Computed values

compound & symmetry & system & theory & remark & highest Γ-point phonon frequency [cm^-1] \\
\hline
LaAuZnSb2 & P3m1 & - & DFT-PBEsol & without LO-TO splitting & 180 \\
GaSb3STe5 & R3m & 4 GPa & rVV10 & without LO-TO splitting & 212 \\